{"formula": "hexagonal ReB2", "case": "sulfur at the boron position, 1 out of 16", "xc": "DFT-PBEsol", "substitution energy [eV]": 2.9}